First-principles data

formula & system & theory & remark & log10 of the rate coefficient for crossing the barrier, in s⁻¹, at 100 °C & log10 of the rate coefficient for crossing the barrier, in s⁻¹, at 200 °C & log10 of the rate coefficient for crossing the barrier, in s⁻¹, at 300 °C & log10 of the rate coefficient for crossing the barrier, in s⁻¹, at 400 °C \\
\hline
amorphous SiO₂ surface bearing 4.1 OH groups per nm² & reaction O-H* + O-SnCl3* → (O)2SnCl2* + HCl (later ligand exchange; following O-H* + SnCl4 → O-SnCl3* + HCl; the grafted Sn is bonded to one O and one OH of the surface), 1.45 nm² simulation cell & transition-state theory on r²SCAN+rVV10 & this method missed its lab check on barriers; one patch of a glass that a learned potential made & 1.2 & 3.5 & 5.0 & 6.0 \\